{"formula": "Ag5Cu2", "sg": "No. 139", "xc": "rMS-RPBEl", "remark": "doubtful: it includes the strain energy of another functional's geometry", "E_f [eV/atom]": 0.04}
{"formula": "Ni5GeS2", "sg": "I4/mmm", "case": "sheet, 1 layer", "xc": "HISS", "computed band gap [eV]": 0.00}